Simulation summary

Compound, Symmetry, Functional, Result
CsCuNpTe3, "Cmcm, no. 63", r2SCAN+rVV10, ΔEf -1.0 eV atom⁻¹
TaSi2PN6, P-1, DFT-r2SCAN, crystallographic density Dx 6.27 g/cm3; decomposition energy (negative if stable) 109 meV atom⁻¹; cohesive energy 5.88 eV atom⁻¹
Tl4TeO5, "P-1, no. 2", r2SCAN+rVV10, ΔEf -1.0 eV atom⁻¹
CuPS3, "C222, no. 21", HSEsol, magnetic moment per atom 0.0 μB/atom